Simulation summary

Task: estimate the RPBE result for a perfect crystal of fcc Cu (pulled normal to (320) at 0 K with the lateral lattice held and no shear, in its smallest cell, which allows no slip) (remark: not checked against measurements).
Answer: theoretical tensile strength (peak normal stress) 16.7 GPa